Simulation summary

We ran r2SCAN+rVV10 on Ba$_{2}$CaLaSe$_{4}$ [P2/m] and found that its mean Bader basin volume (Ba) is 28.0 Å³, its mean Bader basin volume (Ca) is 14.6 Å³, its mean Bader basin volume (La) is 23.3 Å³ and its mean Bader basin volume (Se) is 38.5 Å³.

When YScPd$_{14}$ [P4/mmm] is calculated with DFT (r2SCAN), the energy of formation is -0.43 eV/atom.

We ran DFT (r2SCAN) on InAs$_{3}$O$_{9}$ [Cc] and found that its elastic constant (C46) is 0.3 GPa.

When CaCu5-type GdFe$_{5}$ is calculated with DFT (r2SCAN), the states at the Fermi level per eV per atom of its element (Gd 5d) is 0.38, the states at the Fermi level per eV per atom of its element (Gd 4f) is 0.012 and the states at the Fermi level per eV per atom of its element (Fe 3d) is 0.63.

When TlCuSc$_{2}$S$_{4}$ [Cmcm] is calculated with DFT (r2SCAN), the electrons per atom (filled shells, S 3p) is 4.8 and the band centre from the valence band top (filled shells, S 3p) is -3.54 eV.

When LaZnTl [P6$_{3}$/mmc] is calculated with DFT (r2SCAN), the interband ε2 (3 eV) is 9.6 and the interband ε2 (5 eV) is 8.8.

When monoclinic Cu$_{6}$Sn$_{5}$ is calculated with DFT (r2SCAN), the elastic constant (C46) is -0.5 GPa.

We ran DFT (r2SCAN) on SrCuCrSe$_{3}$ [Cmcm] and found that its field gradient Vzz (Sr) is 0.78 ×10²¹ V/m², its field gradient's asymmetry (Sr) is 0.93, its quadrupole coupling size (Sr) is 5.74 MHz, its highest NQR line (Sr) is 0.886 MHz, its field gradient Vzz (Cu) is 1.08 ×10²¹ V/m² and its field gradient's asymmetry (Cu) is 0.11.

We ran DFT (r2SCAN) on Ti$_{2}$NbNi$_{2}$Al$_{5}$ [P4/mbm] (remark: metallic, and in good metals electrons carry most of the heat) and found that its bulk over shear modulus is 1.75, its longitudinal sound speed is 7.19 km/s, its transverse sound speed is 4.09 km/s, its mean sound speed is 4.55 km/s, its Debye temperature is 553 K and its minimum lattice thermal conductivity is 1.4 W/(m K).

When ordered V$_{3}$Sn$_{0.5}$Ge$_{0.5}$ [Pm$\bar{3}$] is calculated with DFT (r2SCAN), the states at the Fermi level is 1.30 per eV per atom.

When K3CaHg2F9 [P-3m1] is calculated with DFT (r2SCAN), the electron density of states mass is 0.58 m_e, the effective density of conduction states at 300 K is 1.1e+19 per cm³, the distance to the next conduction band is 2.26 eV, the hole mass is 2.3 m_e, the hole density of states mass is 10 m_e and the effective density of valence states at 300 K is 8.5e+20 per cm³.

We ran r2SCAN+rVV10 on Na5TaS4Cl2 [Amm2] and found that its nearest neighbours (Ta–S) is 2.28 Å and its nearest neighbours (Na–Cl) is 2.62 Å.

When eta-Hf$_{3}$N$_{2}$ is calculated with hybrid DFT (HSE06), the calculated band gap is 0.00 eV.

When Ti$_{2}$MoS$_{4}$ [C2/m] is calculated with DFT (r2SCAN), the plasma frequency is 0.99 eV, the rms Fermi velocity is 1.48 ×10⁵ m/s, the resistivity times mean free path is 80.4 ×10⁻¹⁶ Ω m², the lowest plasma frequency is 0.58 eV, the highest plasma frequency is 1.21 eV and the resistivity times mean free path along best axis is 56.8 ×10⁻¹⁶ Ω m².

When SrPt$_{2}$ZnGa$_{2}$ [P$\bar{3}$m1] is calculated with DFT (r2SCAN), the width of hyperbolic range is 1.39 eV and the mean interband ε2 from 800 to 2500 nm is 16.

We ran DFT (r2SCAN) on Sc$_{3}$HfAs$_{4}$ [Cmmm] (remark: metallic, and in good metals electrons carry most of the heat) and found that its bulk over shear modulus is 1.47, its longitudinal sound speed is 5.55 km/s, its transverse sound speed is 3.32 km/s, its mean sound speed is 3.67 km/s, its Debye temperature is 401 K and its minimum lattice thermal conductivity is 0.91 W/(m K).